Calculated properties

PdNi₂Sn₄ (space group R-3m, No. 166), P = 8 GPa by HSE12 → density of states within about 0.2 eV of the Fermi energy 0.234 states/eV per atom